Calculated properties

single Zr atom on Se-deficient freestanding monolayer GaSe, one Se atom removed from the top surface, at the first-order saddle point of the penetration path
functional: r2SCAN+rVV10
h above the central plane of the sheet: -3.72 Å
Bader partial charge of zirconium: 1.23 e
Hirshfeld magnetic moment of Zr: 1.62 μ_B
spin moment of the whole cell (N↑ − N↓): 2 μ_B
minimum Zr–Se separation: 2.58 Å
sheet deformation energy: 2.19 eV

SiH3SiHSiH3 adsorbed on Ni/Si-terminated NiSi(111) precovered with 1.3 iPr-amd per nm², 1.54 nm² cell, iPr-amd: N,N'-diisopropylacetamidinate
functional: optB88-vdW//rev-vdW-DF2
remark: the same calculation in rev-vdW-DF2 missed its lab check on clean surfaces; an adsorbed state may be short-lived; the clean surface's cell may differ in width
change in adsorbate binding energy from the clean surface (positive = weakened, negative = strengthened): 0.19 eV

amorphous indium zinc oxide with an atomic In:Zn ratio of 1:1, O atom (bonded to 2 In and 2 Zn; 3.16 Å from the defect) at interstitial H (charge -1; as a hydroxyl; nearest metals In at 2.2 Å, Zn at 2.3 Å, Zn at 2.3 Å, Zn at 2.5 Å and Zn at 2.8 Å)
functional: LAK on r2SCAN geometries
remark: such values missed their lab check; a learned potential made the glass; it may ionize in a larger cell; metals trap two of the electrons, and in HSE06 such forms are almost never as stable as charge +1
¹⁷O quadrupole coupling constant (C_Q): -2.14 MHz

fluorosilicate glass (SiOF) with 7 atomic percent fluorine (model composition Si36F8O68), reaction Si-F + H2S → Si-SH + HF of one molecule with one Si-F bond, for a single 1.58 Å bond judged typical, the attacked silicon binding fluorine at 1.58 Å and three oxygen atoms at 1.60, 1.62 and 1.62 Å, the leaving fluorine binding 1 Si
functional: rev-vdW-DF2 on r2SCAN+rVV10 geometries
remark: barely checked against measurements; the glass is a bond-switching model; probably about 0.2 eV too low, to judge by coupled cluster on molecules
E_TS (vs. free gas + empty glass): 1.66 eV
E_TS − E(lowest state of the molecule beside the bond): 2.07 eV

NH2/NH-terminated β-Si3N4(0001) (6.0 NH2 nm⁻², 6.0 NH nm⁻²), band of the C-C stretch of CH bonded to two C (mixed with the bend of CH bonded to two C; the 2nd highest in wavenumber of 3 such; one mode per cell) at the reacting site after the step N-H* + SiPh(OMe)3 → N-SiPh(OMe)2* + MeOH, 1.5 nm² supercell
functional: r2SCAN+rVV10
remark: the product may have lower forms
avg. bond length (stretching bonds): 1.399 Å
longitudinal interatomic force constant (Cartesian IFC) of the bond: 30.8 eV/Å²
weight of the assigned motion in the band: 65 %

clean Cu(111), reaction Ni(CO)4 → Ni(CO)3* + CO* (dissociative adsorption), surface cell area 0.88 nm²
functional: rev-vdW-DF2//r2SCAN+rVV10
remark: not checked against measurements
E_ads of the unreacted molecule (negative = bound): -0.65 eV
energy of the product relative to the separated reactants: -0.81 eV
reaction energy relative to the separated reactants, product at the best site found: -1.20 eV

Fd-3m diamond containing 5.5×10²¹ cm⁻³ of substitutional Te (3.12% of all C sites), periodic doping, neutral charge state, lattice vectors held at pristine r2SCAN values, 3m symmetry at the dopant, SOC off
functional: TASK on r2SCAN geometries
remark: not checked against measurements; another form is close in energy, and other methods may prefer it; its carriers are neither clearly free nor bound; the conduction band edge is ill-defined
change in energy on doping of the lowest level arising from the conduction band edge splitting: -0.857 eV
spectral weight of the lowest sublevel of the split CBM: 69 %
change in energy on doping of the second-lowest level arising from the conduction band edge splitting: 0.251 eV
spectral weight of the second-lowest CBM-derived level: 21 %

antipolar o-Hf0.5Zr0.5O2 (Pbca) with 12.5% Ga cation substitution compensated by 3.12% vacancies on the O sublattice, polar-phase (111) in-plane lattice, ε_∥ = -2%, this phase in its lowest-energy epitaxial orientation, single quasirandom Hf14Zr14Ga4O62 supercell
functional: r2SCAN+rVV10
remark: not checked against measurements; the monoclinic phase is strongly distorted
E − E(monoclinic film): 13.8 meV per formula unit

H interstitial near the HfSiO4–Si(001) interface, 0.2 Å inside a-HfSiO4, from interface 2, the lower Si(001)/a-HfSiO4 interface, bonded to 1 O in the +1 charge state and to 1 Si in the -1 state
functional: HSE06
remark: one site in one model; its depth differs with its charge; this method missed its lab check; includes rebonding
defect level for the vertical transition from charge 0 to +1, measured from the silicon valence band edge: -0.12 eV
reorganisation energy released in charge state +1 after vertical charge transition from 0: 0.77 eV
ΔQ (+1/0): 9.1 amu^½ Å

2H-aluminum nitride, yttrium–titanium complex (YAl–TiAl), charge 0, spin 1/2, about Cs symmetry, nucleus: N with 2 Al at 1.84 Å, 1 Ti at 2.01 Å and 1 Y at 2.16 Å, 2.01 Å from the atom with the most spin
functional: DD-PBE0 on HSE06 geometries
a_iso(¹⁴N): -2.86 MHz
axial part b of the ¹⁴N hyperfine interaction (A∥ = a_iso + 2b): 1.77 MHz
¹⁴N NQCC: -1.34 MHz
net spin within the atom's Voronoi cell: 0.038 electrons

hexagonal La2O3 (P-3m1), Al on La's site next to N on O's site, charge +2, spin 1/2, on the O site with 4 La at a mean 2.39 Å, about C1 symmetry, nucleus: N with 1 O at 1.37 Å, 1 Al at 1.94 Å and 2 La at 2.65 to 2.88 Å, part of the defect and with the most spin
functional: r2SCAN on HSE06 geometries
¹⁴N NQCC: -6.18 MHz
net spin within the atom's Voronoi cell: 0.667 electrons

a free-standing (010) film of 10 cation layers cut from β (C2/m) Ga2O3, indexed on a 12.2 × 3.0 × 5.8 Å cell, in-plane lattice relaxed, with areas as cut, bare
functional: r2SCAN+rVV10
remark: not checked against measurements
mean Bader charge of the cations in cation layer 1, counted inward from the surface and averaged over the two faces: 1.89 e
mean Bader charge of the cations in cation layer 2, counted inward from the surface and averaged over the two faces: 1.92 e
mean Bader charge of the cations in cation layer 3, counted inward from the surface and averaged over the two faces: 1.96 e
mean Bader charge of the cations in cation layer 4, counted inward from the surface and averaged over the two faces: 1.96 e
mean Bader charge of the cations in cation layer 5, counted inward from the surface and averaged over the two faces: 1.96 e

the reaction Hf(NH3)Cp2Cl* → HfCp2Cl* + NH3* on Hf/N-terminated HfN(100)
functional: r2SCAN+rVV10//rev-vdW-DF2
remark: the same calculation in rev-vdW-DF2 missed its lab check
activation energy (E_a) relative to the adsorbed reactant state: 0.47 eV

rhodium aluminide (RhAl) (#221), one Ar atom captured by the Al monovacancy
functional: r²SCAN
remark: not checked against measurements; the small cell strains the interstitial, raising its energy
common logarithm of the vacancy content per matrix atom that puts half of the Ar in Ar–vacancy complexes at 100 °C: -94.8
common logarithm of the vacancy content per matrix atom that puts half of the Ar in Ar–vacancy complexes at 400 °C: -52.3
common logarithm of the vacancy content per matrix atom that puts half of the Ar in Ar–vacancy complexes at 800 °C: -32.6

product adduct in the gas-phase ligand-exchange reaction of Hf(CH3O)(CH3)3 with Al(CH3)3 to give Hf(CH3)4 and Al(CH3O)(CH3)2, calculated as a singlet
functional: r2SCAN-D4//ωB97X-D3(BJ)
remark: not checked against measurements
enthalpy relative to the separated reactants at 298 K: -102.4 kJ mol⁻¹

AlSb (F-43m), recoiling Sb atom, bonded to 4 Al, 144-atom cell at 0 K, kicked along [1 0.08 0.09], 55° from pointing at a bonded neighbour, on a line that passes 1.6 Å from the Al atom 4.9 Å ahead, one trajectory after a recoil of 14.3 eV
functional: r²SCAN
remark: not checked against measurements
trajectory's peak potential energy above that of the defect-free crystal: 11.75 eV

monoclinic HfO2 of space group P21/c doped with La at a 6.25% cation-site fraction and H at a 3.12% anion-site fraction, zero stress, one Hf30La2O62H2 special quasirandom structure (SQS)
functional: HSE06 on r2SCAN+rVV10 geometries
remark: not checked against measurements
highest occupied state relative to that of the ferroelectric Pca2_1 phase (anion alignment): -0.02 eV
E_CBM − E_CBM(polar Pca21 phase), aligned at the anions: -0.04 eV

shorted FeCAP made of (001)-oriented Pca21 ZrO2 and Mo(110) electrodes, 8 cation planes thick, bcc Mo strained to fit the film, abrupt single-domain model, polarization counted from cubic fluorite, with 1/2 H added for each outermost cation at its top interface, polarized away from the top interface, planes counted from the interface that the polarization points away from
functional: r2SCAN+rVV10
remark: not checked against measurements
mean cation Bader charge q_Bader in cation plane 1: 2.50 e
mean cation Bader charge q_Bader in cation plane 2: 2.68 e
mean cation Bader charge q_Bader in cation plane 3: 2.68 e
mean cation Bader charge q_Bader in cation plane 4: 2.68 e
mean cation Bader charge q_Bader in cation plane 5: 2.68 e
mean cation Bader charge q_Bader in cation plane 6: 2.68 e

polar orthorhombic (Pca21) Hf0.5Zr0.5O2 with La on 12.5% of the cation sites and W on 6.25% of the cation sites, cell relaxed to zero stress, single Hf13Zr13La4W2O64 SQS, lowest-energy polarization inversion path found with no imposed uniformity, 32 f.u.
functional: r2SCAN+rVV10
V_TS per cation: 35.28 Å³
calculated VBM–CBM gap (at the transition state): 2.91 eV

α-Al2O3 (R-3c), Mg on Al's site next to Y on Al's site, in its lowest form at each charge
functional: HSE06
remark: the supercell may bias an open shell's anisotropy; not checked against measurements
algebraically smallest eigenvalue of P_ij, the elastic dipole tensor, in the 0 charge state (positive if the crystal expands): 21.4 eV
middle principal value of the elastic dipole tensor P_ij at q = 0 (positive = expands the crystal): 27.7 eV
maximum eigenvalue of the elastic dipole tensor P_ij for q = 0 (positive = expansive): 33.6 eV

tetragonal Hf0.5Zr0.5O2:Ba,Nb (P42/nmc, 6.25% Ba and 12.5% Nb relative to all cations), zero stress, one Hf13Zr13Nb4Ba2O64 special quasirandom structure (SQS)
functional: r2SCAN+rVV10
remark: the tetragonal cell is distorted, and is tetragonal only on average; the cell is held, and may deform if free
effective polar vibrational mode frequency: 224 1/cm

amorphous gallium zinc oxide with an atomic Ga:Zn ratio of 2:1, Ga atom (neighbours O at 1.82, 1.87, 1.88 and 1.88 Å; nearest metal Ga at 2.87 Å; 2.18 Å from the defect) at an O vacancy holding two H (charge +1; as H2; the missing O was bonded to 2 Ga and 2 Zn; nearest metals Ga at 2.2 Å, Ga at 2.3 Å, Zn at 2.3 Å, Zn at 2.4 Å and Zn at 3.4 Å)
functional: r²SCAN
remark: a learned potential made the glass; this form is never the stable one in HSE06
l = 0 component of the spin population in the atom's PAW augmentation sphere: 0.002 electrons
p-electron spin moment of the atom within its PAW sphere: 0.002 electrons
d component of the site-projected spin magnetisation (PAW sphere): 0.002 electrons

ordered Hf0.5Zr0.5O2 (#7), carbon substituting for oxygen (CO), O position, neighbour shell 2 Hf + 2 Zr averaging 2.19 Å, spin moment 0 μB at q = +2, 1 μB at q = +1, metastable at q = +2
functional: r²SCAN
remark: one charge is never the lowest (negative U); such values missed their lab check
emission FWHM at 0 K for electron capture in charge state +2: 0.54 eV

palladium silicide (Pd2Si) (#189), vacancy-mediated migration of tantalum, substituting for Pd, as a complex with a vacant Pd site
functional: r²SCAN
Bader atomic charge of tantalum in the transition-state configuration: 1.27 e
local magnetic moment on Ta in the transition state: 0 μ_B
transition-state relaxation volume: 4.6 Å³
d_min(Ta-Si) at the TS: 2.55 Å
d_min(Ta-Pd) at the TS: 2.68 Å

β-ZrF4(100) with one ZrF4 adunit, reaction Zr(CH3COO)2* + F* + CH3COOH(g) → Zr(CH3COO)3* + HF(g) at the added Zr atom (originally bonded to 6 F), surface unit cell of 1.54 nm²
functional: r2SCAN+rVV10
remark: not checked against measurements; crowded by its periodic images
ligand uptake energy (negative = exothermic): -0.47 eV

amorphous indium gallium oxide with an atomic In:Ga ratio of 2:1, O atom (bonded to 3 In and 1 Ga; 2.60 Å from the defect) at an O vacancy (charge 0; the missing O was bonded to 2 In and 1 Ga; nearest metals In at 1.9 Å, In at 2.1 Å, Ga at 2.2 Å, In at 3.6 Å and In at 3.6 Å)
functional: r²SCAN
remark: not checked against measurements; a learned potential made the glass; it may ionize in a larger cell; with the core hole its sign may differ
initial-state O 1s core-level shift (CLS) from the mean O binding energy in the defect-free film: 0.51 eV
change in the atom's initial-state O 1s binding energy on introducing the defect: 0.51 eV

amorphous GeS2, one CH4 molecule, at one cell's bottleneck, centred 2.38 Å from the nearest atom of the undisturbed glass, closest contact H to S 2.37 Å
functional: transition-state theory on r2SCAN+rVV10
remark: not checked against measurements; a learned potential made the glass; the top is approximate, as no saddle converged; uncertain by an order of magnitude or more; a real film may be far more permeable
log10 of that cell's dilute-gas permeability in mol/(m s Pa) at 25 °C: -30.7
log10 of that cell's dilute-gas permeability in mol/(m s Pa) at 200 °C: -24.9
log10 of that cell's dilute-gas permeability in mol/(m s Pa) at 400 °C: -21.8

AsO2(C2O4)³⁻ (aq), trigonal pyramidal, singlet, ligand bound by 1 carboxyl O; ligand, in any protonation state: oxalate
functional: B3LYP-D4/C-PCM with no outer waters
As–O coordination distance for the bound carboxyl group: 2.308 Å
length of the terminal As–oxo bond: 1.710 Å

rutile GeO2 (P42/mnm), F on O's site next to Si on Ge's site, charge +1
functional: r²SCAN
remark: such values missed their lab check
initial-state O 1s core-level binding-energy shift relative to the perfect crystal, averaged over 4 atoms 1.9 Å from the defect center: 0.34 eV
O 1s binding energy shift relative to defect-free bulk in the initial-state approximation (single atom 2.7 Å from the defect centre): 0.55 eV
initial-state Ge 2p core-level binding-energy shift relative to the perfect crystal, averaged over 2 atoms 2.8 Å from the defect center: 0.69 eV
initial-state Ge 2p core-level binding-energy shift relative to the perfect crystal, averaged over 2 atoms 2.9 Å from the defect center: 0.38 eV
initial-state O 1s core-level binding-energy shift relative to the perfect crystal, averaged over 2 atoms 3.1 Å from the defect center: 0.43 eV
initial-state O 1s core-level binding-energy shift relative to the perfect crystal, averaged over 4 atoms 3.3 Å from the defect center: 0.42 eV

Rh in place of one Ti atom 1.0 Å below the Si-terminated C49-TiSi2(021) surface, axes a < c < b
functional: rev-vdW-DF2
remark: the real surface would probably be partly covered by its own adatoms
h_Rh above the clean-surface top atomic plane: -1.42 Å
off-center displacement of Rh: 0.44 Å
d_min(Rh–Si): 2.36 Å
net charge on rhodium (Bader partitioning): -0.92 e
maximum displacement of the host atoms: 0.40 Å

amorphous MgSiO3, one H2O molecule
functional: PBE0-D3(BJ) on r2SCAN+rVV10 geometries
remark: not checked against measurements; a learned potential made the glass; for the intact gas, which may also react with the glass; in some cells a lower path may be missing, or one of the path's saddles is unconfirmed, so the barrier may be too low, or the gas reacts beyond the saddle, or the top is approximate, as no saddle converged
median E_a for permeation (highest transition state on the easiest route through the glass vs. the free gas, n = 5 cells): 1.27 eV
activation energy for diffusion, from the most stable site to the top of the easiest path through the glass (median of 5 cells): 2.60 eV

InGaZnO4, recoiling O atom, layered, Ga/Zn-ordered structure, axes b < a < c, bonded to 1 Ga and 3 In, 182-atom cell at 0 K, kicked along [-1 0.49 -0.37], 60° from pointing at a bonded neighbour, on a line that passes 0.8 Å from the Zn atom 3.7 Å ahead
functional: r2SCAN molecular dynamics
peak displacement of the struck atom (11.9 eV recoil): 2.17 Å
peak displacement of the struck atom (14.3 eV recoil): 2.41 Å
peak displacement of the struck atom (17.2 eV recoil): 2.61 Å
peak displacement of the struck atom (18.8 eV recoil): 2.75 Å